DFT results

At the r²SCAN on r²SCAN+rVV10 geometries level, a freestanding anatase (I41/amd) TiO<sub>2</sub> (101) slab with 6 cation layers (2 × 1 lateral supercell, no passivation, Ca_Ti ×1 and V_O ×1 per 39 Å² cell, dopants in the mid-slab layers) (remark: not checked against measurements) shows a solution energy (taking up rock-salt CaO and giving off rutile TiO2) of 1.402 eV per Ca and a magnitude of the change on doping in the vacuum-level step of 0.06 eV.